DFT results

PBEsol on r2SCAN+rVV10 geometries run on (La, Cl) co-doped rutile TiO₂ with 1 La replacing Ti and 1 Cl replacing O in 8 formula units, Imm2 symmetry, lowest in energy of the configurations tested, relaxed at zero stress, axes as in ideal rutile (a ≤ b) (remark: not checked against measurements) finished: mean Born effective charge of O along a = -2.68 e, mean Born effective charge of O along b = -2.68 e, mean Born effective charge of O along c = -3.11 e, mean Born effective charge of Cl along a = -1.34 e, mean Born effective charge of Cl along b = -1.34 e, mean Born effective charge of Cl along c = -1.62 e
PBEsol on r2SCAN+rVV10 geometries run on perovskite polymorph of GdScO₃, P21/m phase, (001) film, biaxial strain of -2%, a ≤ b in pseudocubic notation (remark: not checked against measurements) finished: mean Born effective charge of O along a = -2.73 e, mean Born effective charge of O along b = -2.50 e, mean Born effective charge of O along c = -2.69 e
PBEsol on r2SCAN+rVV10 geometries run on anatase-phase TiO₂ with 2 In substituted for Ti and 2 H inserted interstitially in a cell of 8 formula units, lowest-energy configuration found, zero stress, space group P1, axes of the ideal anatase cell with a ≤ b (remark: not checked against measurements) finished: mean Born effective charge of O along a = -2.77 e, mean Born effective charge of O along b = -2.86 e, mean Born effective charge of O along c = -2.40 e, mean Born effective charge of H along a = 0.96 e, mean Born effective charge of H along b = 0.96 e, mean Born effective charge of H along c = 0.37 e
PBEsol on r2SCAN+rVV10 geometries run on rutile-structured TiO₂ with Ti-site Sn substitution (1 in 8 f.u.), pseudomorphic (101) film on RuO₂, P1̄ phase, ideal rutile frame (remark: not checked against measurements; for one orientation of the dopants) finished: mean Born effective charge of O along a = -3.11 e, mean Born effective charge of O along b = -2.97 e, mean Born effective charge of O along c = -3.55 e
PBEsol on r2SCAN+rVV10 geometries run on indium-doped TiO₂ anatase (2 In in place of titanium and 1 vacant oxygen site in 8 formula units), lowest-energy configuration found, zero stress, space group P1, axes of the ideal anatase cell with a ≤ b (remark: not checked against measurements; the anatase cell is probably only metastable; the anatase cell is partly reconstructed) finished: mean Born effective charge of O along a = -2.60 e, mean Born effective charge of O along b = -2.41 e, mean Born effective charge of O along c = -2.53 e
PBEsol on r2SCAN+rVV10 geometries run on anatase TiO2 with 1 Ba for Ti and 2 interstitial H in 16 formula units, lowest arrangement found, stress-free, space group C2, the ideal anatase cell's axes a ≤ b (remark: not checked against measurements) finished: mean Born effective charge of O along a = -3.02 e, mean Born effective charge of O along b = -3.02 e, mean Born effective charge of O along c = -2.70 e, mean Born effective charge of H along a = 0.53 e, mean Born effective charge of H along b = 0.53 e, mean Born effective charge of H along c = 0.36 e
DFT-PBEsol run on rutile TiO2 with 4 Sc for Ti and 2 O vacancies in 8 formula units, lowest arrangement found, stress-free, space group P1, the ideal rutile cell's axes a ≤ b (remark: not checked against measurements; the rutile cell is probably only metastable) finished: mean Born effective charge of O along a = -2.39 e, mean Born effective charge of O along b = -2.67 e, mean Born effective charge of O along c = -2.71 e
PBEsol on r2SCAN+rVV10 geometries run on perovskite polymorph of SrTiO₃, (001) layer strained to match the SrVO₃ lattice in plane, I4cm symmetry, referred to pseudocubic axes a ≤ b (remark: not checked against measurements) finished: mean Born effective charge of O along a = -3.24 e, mean Born effective charge of O along b = -3.24 e, mean Born effective charge of O along c = -2.92 e
PBEsol on r2SCAN+rVV10 geometries run on (La, F) co-doped rutile TiO₂ with 1 La replacing Ti and 1 F replacing O in 16 formula units, lowest-energy arrangement identified, zero stress, space group Cm (No. 8), axes of the ideal rutile cell with a ≤ b (remark: not checked against measurements; the rutile cell is partly reconstructed; the rutile cell can't hold a distortion that may lower it) finished: mean Born effective charge of O along a = -2.88 e, mean Born effective charge of O along b = -2.93 e, mean Born effective charge of O along c = -3.50 e, mean Born effective charge of F along a = -1.73 e, mean Born effective charge of F along b = -1.45 e, mean Born effective charge of F along c = -2.02 e
PBEsol on r2SCAN+rVV10 geometries run on anatase TiO₂ co-doped with 1 Bi on Ti and 1 F on O sites per 8 formula units, most stable configuration found, fully relaxed cell, Cm symmetry, parent anatase axes a ≤ b (remark: not checked against measurements; functionals give different space groups) finished: mean Born effective charge of O along a = -2.84 e, mean Born effective charge of O along b = -3.30 e, mean Born effective charge of O along c = -2.92 e, mean Born effective charge of F along a = -3.74 e, mean Born effective charge of F along b = -0.89 e, mean Born effective charge of F along c = -0.93 e
PBEsol on r2SCAN+rVV10 geometries run on anatase (TiO₂)_8 containing 1 substitutional Si at Ti positions, (101)-oriented film under 0% biaxial strain, space group P4̄2m, axes of the ideal anatase cell (remark: not checked against measurements) finished: mean Born effective charge of O along a = -3.04 e, mean Born effective charge of O along b = -3.04 e, mean Born effective charge of O along c = -2.71 e
PBEsol on r2SCAN+rVV10 geometries run on MgO/CaO superlattice (rock salt, (001) orientation), 3/1 cation-layer repeat, stress σ = 0, SG P4/mmm, axes apc ≤ bpc (remark: not checked against measurements) finished: mean Born effective charge of O along a = -2.13 e, mean Born effective charge of O along b = -2.13 e, mean Born effective charge of O along c = -2.05 e
PBEsol on r2SCAN+rVV10 geometries run on rutile TiO2 with 1 Al for Ti and 1 interstitial H in 16 formula units, lowest arrangement found, stress-free, space group P1, the ideal rutile cell's axes a ≤ b (remark: not checked against measurements; the rutile cell can't hold a distortion that may lower it) finished: mean Born effective charge of O along a = -2.89 e, mean Born effective charge of O along b = -2.96 e, mean Born effective charge of O along c = -3.56 e, mean Born effective charge of H along a = 0.73 e, mean Born effective charge of H along b = 0.56 e, mean Born effective charge of H along c = 0.49 e
PBEsol on r2SCAN+rVV10 geometries run on perovskite polymorph of KTaO₃, P4mm phase, (001) film, biaxial strain of -2%, a ≤ b in pseudocubic notation (remark: not checked against measurements) finished: mean Born effective charge of O along a = -3.24 e, mean Born effective charge of O along b = -3.24 e, mean Born effective charge of O along c = -2.85 e
PBEsol on r2SCAN+rVV10 geometries run on rutile TiO2 with 1 La for Ti and 1 interstitial H in 8 formula units, lowest arrangement found, stress-free, space group P1, the ideal rutile cell's axes a ≤ b (remark: not checked against measurements; the rutile cell is partly reconstructed) finished: mean Born effective charge of O along a = -2.52 e, mean Born effective charge of O along b = -2.61 e, mean Born effective charge of O along c = -3.13 e, mean Born effective charge of H along a = 0.51 e, mean Born effective charge of H along b = 0.45 e, mean Born effective charge of H along c = 0.35 e
PBEsol on r2SCAN+rVV10 geometries run on perovskite polymorph of SrHfO₃, P21/m phase, (001) film, biaxial strain of -1%, a ≤ b in pseudocubic notation (remark: not checked against measurements) finished: mean Born effective charge of O along a = -2.75 e, mean Born effective charge of O along b = -2.74 e, mean Born effective charge of O along c = -2.74 e
PBEsol on r2SCAN+rVV10 geometries run on Y-doped rutile TiO₂ with 2 Y replacing Ti and 1 O vacancy per 24 formula units, most stable of the configurations tested, unstressed P1 structure, axes as in ideal rutile with a ≤ b (remark: not checked against measurements; the rutile cell can't hold a distortion that may lower it) finished: mean Born effective charge of O along a = -2.85 e, mean Born effective charge of O along b = -2.86 e, mean Born effective charge of O along c = -3.46 e
PBEsol on r2SCAN+rVV10 geometries run on perovskite CaHfO3, (110) film at +2% biaxial strain, space group Pnma, pseudocubic axes a ≤ b (remark: not checked against measurements) finished: mean Born effective charge of O along a = -2.70 e, mean Born effective charge of O along b = -2.70 e, mean Born effective charge of O along c = -2.63 e
PBEsol on r2SCAN+rVV10 geometries run on Ruddlesden-Popper Ba2ZrO4, (001) film at -2% biaxial strain, space group I4/mmm, the ideal Ruddlesden-Popper cell's axes a ≤ b (remark: not checked against measurements) finished: mean Born effective charge of O along a = -2.82 e, mean Born effective charge of O along b = -2.82 e, mean Born effective charge of O along c = -2.72 e
PBEsol on r2SCAN+rVV10 geometries run on superlattice built from repeated rutile TiO₂/GeO₂ (110) bilayers, 2 and 1 cation planes in turn, stress-free, space group Cmmm, the ideal rutile cell's axes a ≤ b (remark: not checked against measurements) finished: mean Born effective charge of O along a = -2.71 e, mean Born effective charge of O along b = -2.71 e, mean Born effective charge of O along c = -3.30 e
PBEsol on r2SCAN+rVV10 geometries run on lanthanum-doped TiO₂ anatase (2 La in place of titanium and 1 vacant oxygen site in 12 formula units), lowest-energy configuration found, zero stress, space group P1, axes of the ideal anatase cell with a ≤ b (remark: not checked against measurements; the anatase cell is partly reconstructed) finished: mean Born effective charge of O along a = -2.73 e, mean Born effective charge of O along b = -2.80 e, mean Born effective charge of O along c = -2.56 e
PBEsol on r2SCAN+rVV10 geometries run on rutile-structured TiO₂ with Ti-site Zr substitution (1 in 8 f.u.), (101) layer lattice-matched to MoO₂ by in-plane strain, P1 symmetry, axes labeled as in ideal rutile (remark: not checked against measurements; for one orientation of the dopants) finished: mean Born effective charge of O along a = -2.67 e, mean Born effective charge of O along b = -2.83 e, mean Born effective charge of O along c = -3.64 e
PBEsol on r2SCAN+rVV10 geometries run on anatase TiO2 with 1 Sr for Ti and 2 interstitial H in 8 formula units, lowest arrangement found, stress-free, space group P2, the ideal anatase cell's axes a ≤ b (remark: not checked against measurements) finished: mean Born effective charge of O along a = -2.87 e, mean Born effective charge of O along b = -2.87 e, mean Born effective charge of O along c = -2.60 e, mean Born effective charge of H along a = 0.60 e, mean Born effective charge of H along b = 0.60 e, mean Born effective charge of H along c = 0.32 e
PBEsol on r2SCAN+rVV10 geometries run on rock-salt MgO supercell with 4 of its 16 Mg atoms replaced by Be, lowest arrangement found, stress-free, space group Pmn21, pseudocubic axes a ≤ b ≤ c (remark: not checked against measurements) finished: mean Born effective charge of O along a = -1.92 e, mean Born effective charge of O along b = -1.92 e, mean Born effective charge of O along c = -1.92 e